First-principles data

NaIrF6 in R-3
functional: r²SCAN
cohesive energy with spin-orbit coupling: 3.70 eV/atom

LuTa3O9 in Pnma
functional: r²SCAN
cohesive energy with spin-orbit coupling: 7.29 eV/atom

TaO(PO4) in Cc
functional: r²SCAN
cohesive energy with spin-orbit coupling: 6.38 eV/atom

OsOF3 in Cmcm
functional: r²SCAN+rVV10
cohesive energy with spin-orbit coupling: 4.52 eV/atom

Hf2ON2 in Cc
functional: r²SCAN
cohesive energy with spin-orbit coupling: 7.29 eV/atom

HfNb3(PO4)6 in R3
functional: r²SCAN
cohesive energy with spin-orbit coupling: 6.05 eV/atom

Na6Hf2O7 in P-1
functional: r²SCAN
cohesive energy with spin-orbit coupling: 5.10 eV/atom

KFePt3O8 in Cm
functional: r²SCAN
cohesive energy with spin-orbit coupling: 4.40 eV/atom

ZrIrP in P-62m
functional: r²SCAN
cohesive energy with spin-orbit coupling: 6.30 eV/atom

Na4OsN3 in Cc
functional: r²SCAN
cohesive energy with spin-orbit coupling: 3.53 eV/atom

Ca2AlOsO6 in P2_1/c
functional: r²SCAN
cohesive energy with spin-orbit coupling: 5.89 eV/atom

WO2Cl2 in Pmc2_1
functional: r²SCAN+rVV10
cohesive energy with spin-orbit coupling: 5.04 eV/atom